DFT results

| Compound | Functional | Remark | Result |
|---|---|---|---|
| the gas-phase dissociation TiCl3(O2CH) → TiCl2(O2CH) + Cl | PBE0-D3(BJ)//ωB97X-D3(BJ) | not checked against measurements | bond dissociation energy at 0 K 3.20 eV |
| gas-phase dissociative ionization e⁻ + MoCl2(NMe2) → MoCl(NMe2)⁺ + Cl + 2 e⁻ | PBE0-D3(BJ)//ωB97X-D3(BJ) | not checked against measurements | thermochemical threshold energy at 0 K 11.16 eV |